Q: What does r2SCAN+rVV10 give for the (101̄1) AlB2-type magnesium diboride surface (12.7 Å thick layer)?
A: The γ_surf is 2.09 J m⁻².

Task: estimate the DFT-LDA result for the (010) orthorhombic LuNi surface (space group Pnma) (8.0 Å thick layer) (remark: doubtful: it includes the strain energy of another functional's geometry).
Answer: γ_surf 1.68 J m⁻²

Q: What does vdW-DF-cx give for the (010) monoclinic MgY₂F₈ surface (space group C2/m) (10.5 Å thick layer) (remark: doubtful: it includes the strain energy of another functional's geometry)?
A: The γ_surf is 0.82 J m⁻².

Task: estimate the DFT (PBEsol) result for the (101) surface of tetragonal CuAlSe₂ (copper aluminum diselenide) (space group P4₂/m) (8.3 Å thick layer).
Answer: γ_surf 0.39 J m⁻²

Q: What does HSE06 hybrid DFT give for the (110) surface of NbRu3Ge2 (space group P4/mmm) (4.2 Å film) (remark: doubtful: it includes the strain energy of another functional's geometry)?
A: The γ_surf is 1.86 J m⁻².

Task: estimate the WC result for the (11-20) surface of BaPdCuGa (space group R3m) (6.6 Å film) (remark: doubtful: it includes the strain energy of another functional's geometry).
Answer: γ_surf 0.87 J m⁻²

Task: estimate the HSE06 hybrid DFT result for the (100) tetragonal HfGe₂BiO₈ surface (space group I4̄m2) (3.4 Å thick layer) (remark: doubtful: it includes the strain energy of another functional's geometry).
Answer: γ_surf 0.78 J m⁻²

Q: What does r2SCAN meta-GGA give for the (110) cubic NbW₃ surface (space group Fm3̄m) (6.7 Å thick layer)?
A: The γ_surf is 3.38 J m⁻².

Task: estimate the SevenNet-l3i5 (machine-learned potential) result for the (010) surface of MgCoGa2 (space group P21/c) (10.7 Å film).
Answer: γ_surf 1.00 J m⁻²

Task: estimate the HSE06 hybrid DFT result for the (100) surface of NaCuF3 (space group Pnma) (11.1 Å film).
Answer: γ_surf 0.28 J m⁻²

Q: What does DFT-LDA give for the (100) orthorhombic YNiGe₂ surface (space group Cmcm) (6.1 Å thick layer) (remark: doubtful: it includes the strain energy of another functional's geometry)?
A: The γ_surf is 1.63 J m⁻².

Q: What does PET-OMat-S (machine-learned potential) give for the (100) tetragonal In₃NSb₂ surface (space group I4̄m2) (6.3 Å thick layer)?
A: The γ_surf is 0.34 J m⁻².

Q: What does HSE06 hybrid DFT give for the (001) monoclinic Ca₄PdIn surface (space group C2/c) (11.2 Å thick layer) (remark: doubtful: it includes the strain energy of another functional's geometry)?
A: The γ_surf is 0.65 J m⁻².

Q: What does DFT (PBEsol) give for the (110) surface of BaCa2Mg (space group P4/mmm) (11.1 Å film)?
A: The γ_surf is 0.46 J m⁻².

Q: What does optB88-vdW give for the (111) L12 TaRh₃ surface (13.3 Å thick layer) (remark: doubtful: it includes the strain energy of another functional's geometry)?
A: The γ_surf is 2.65 J m⁻².

Q: What does HSE06 hybrid DFT give for the (101̄0) rhombohedral Sc₄PdCu₂Ga surface (space group R3̄m) (4.0 Å thick layer) (remark: doubtful: it includes the strain energy of another functional's geometry)?
A: The γ_surf is 1.51 J m⁻².

Q: What does r2SCAN+rVV10+SOC give for the (100) tetragonal Ca₂Pd₃ surface (space group P4/mbm) (10.5 Å thick layer) (remark: doubtful: it includes the strain energy of another functional's geometry)?
A: The γ_surf is 1.22 J m⁻².

Q: What does DFT (PBEsol) give for the (101̄0) trigonal Pt₃GeBi₅ surface (space group P31m) (22.7 Å thick layer)?
A: The γ_surf is 0.74 J m⁻².

Task: estimate the PBEsol+U result for the (11-20) surface of UBi2O6 (space group P-3m1) (7.7 Å film).
Answer: γ_surf 0.55 J m⁻²

Q: What does DFT (PBEsol) give for the (001) orthorhombic NbCo surface (space group Pnma) (7.5 Å thick layer)?
A: The γ_surf is 2.60 J m⁻².

Q: What does r2SCAN meta-GGA give for the (100) tetragonal AgCuIn₂Te₄ surface (space group I4̄2m) (12.6 Å thick layer)?
A: The γ_surf is 0.68 J m⁻².

Q: What does HSE06 hybrid DFT give for the (110) tetragonal Fe₃Pt₂Ni₅ surface (space group P4/mmm) (7.3 Å thick layer) (remark: doubtful: it includes the strain energy of another functional's geometry)?
A: The γ_surf is 1.82 J m⁻².

Task: estimate the MS1 result for the (100) tetragonal Cd₂SnSiP₄ surface (space group I4̄) (8.6 Å thick layer) (remark: doubtful: it includes the strain energy of another functional's geometry).
Answer: γ_surf 0.84 J m⁻²

Q: What does DFT-LDA give for the (010) surface of MgYRh (space group Pnma) (8.1 Å film) (remark: doubtful: it includes the strain energy of another functional's geometry)?
A: The γ_surf is 1.36 J m⁻².